First-principles data

Task: estimate the DFT (PBEsol) result for polar o-Hf0.5Zr0.5O2 with 6.25% of the cations replaced by Mg and 3.12% of the O sites left vacant as compensation (-2% biaxially strained (111) film, disorder represented by a single Hf15Zr15Mg2O62 SQS, concerted polarization flip via Pbcm as the oxygens pass between cations from one side of their plane to the other) (remark: not checked against measurements).
Answer: switching barrier 141.4 meV per formula unit, energy of the reversed state relative to the start, with the dopants left in place 9.7 meV per formula unit and spontaneous polarization (half the charge switched along c) 69.1 μC/cm²

Q: What does HSE06 on r²SCAN+rVV10 geometries give for AlN (wurtzite), Mg content 8.33% and Zr content 8.33% of cation sites ((0001) thin film, 0% epitaxial strain, one Al40Mg4Zr4N48 SQS supercell, lowest unconstrained path found for ferroelectric switching of 48 f.u.) (remark: not checked against measurements)?
A: The switching barrier is 80.0 meV per formula unit.

Task: estimate the DFT (PBEsol) result for wurtzite Al0.75Sc0.25N:O with 6.25% anion-site substitution and 2.08% of cation sites vacant for charge compensation ((0001) thin film, +1% epitaxial strain, one Al35Sc12N45O3 SQS supercell, lowest unconstrained path found for ferroelectric switching of 48 f.u.) (remark: not checked against measurements).
Answer: switching barrier 60.4 meV per formula unit

Task: estimate the r2SCAN meta-GGA result for Y/V co-substituted Pca2₁ ZrO2 (Y on 9.38% of cation sites, V on 9.38% of cation sites) (σ = 0, Zr26Y3V3O64 SQS (one configuration), lowest path found for P reversal of 32 f.u., no constraint on the path) (remark: not checked against measurements; the polar phase is strongly distorted; the path passes a structure below both polar states).
Answer: switching barrier 12.2 meV per formula unit

Q: What does DFT-LDA give for the polar orthorhombic Pca21 phase of HfO2 codoped with nitrogen on 1.56% and fluorine on 1.56% of the anion sites (stress-free Hf32O62NF supercell, lowest-barrier unconstrained polarization reversal pathway found in 32 f.u.) (remark: not checked against measurements)?
A: The switching barrier is 57.5 meV per formula unit.

Task: estimate the r²SCAN+rVV10 result for AlN (wurtzite), In content 8.33% and Y content 8.33% of cation sites (zero external stress, single Al40In4Y4N48 SQS cell, concerted ferroelectric switching via layered hexagonal geometry) (remark: not checked against measurements).
Answer: switching barrier 263.5 meV per formula unit, energy of the reversed state relative to the start, with the dopants left in place 4.7 meV per formula unit and spontaneous polarization (half the charge switched along c) 125.4 μC/cm²

Task: estimate the r2SCAN meta-GGA result for GaN (wurtzite), Be content 12.5% and Ti content 12.5% of cation sites (σ = 0, Ga36Be6Ti6N48 SQS (one configuration), lowest path found for P reversal of 48 f.u., no constraint on the path) (remark: not checked against measurements).
Answer: switching barrier 86.5 meV per formula unit

Q: What does r2SCAN meta-GGA give for wurtzite-phase Al0.75Sc0.25N in which phosphorus occupies 2.08% of the anion positions (zero external stress, single Al36Sc12PN47 SQS cell, concerted ferroelectric switching via layered hexagonal geometry) (remark: not checked against measurements)?
A: The switching barrier is 163.1 meV per formula unit, the energy of the reversed state relative to the start, with the dopants left in place is 14.2 meV per formula unit and the spontaneous polarization (half the charge switched along c) is 113.6 μC/cm².